DFT results

Formula	Symmetry	Method	Remark	Net magnetic moment [μB/atom]
Cl3 Os1 Tb3	P21/m	r2SCAN+rVV10	4f moments left out	0.00
perovskite YGaO3	-	r2SCAN	-	0.00
fresnoite-type K2V3O8	-	r2SCAN+U	the magnetic order is undecided	0.08
B1 Mo1 W1	Fmmm	r2SCAN	-	0.00
K1 Ni2 Se2	I4/mmm	revTPSS	the magnetic order is undecided	0.37
In2 Se1 Si1	I-42d	r2SCANh	-	0.00
N2 Na1 Nb1	R-3m	r2SCAN	-	0.00
Ge2 Li4 N6 Sr3	C2/m	r2SCAN	-	0.00